Calculated properties

## SnSi₄Ge₅ [Cm, no. 8], neutral Si monovacancy (site 3 of 4), 30-atom host supercell
PBE results
near-Fermi-level density of states (DOS, window half-width ≈ 0.4 eV): 0.206 states/eV per atom

## AuBiTe4 [P2/m], neutral Au vacancy, 24-atom cell
PBEsol results
near-Fermi-level density of states (DOS, window half-width ≈ 0.4 eV): 0.371 states/eV per atom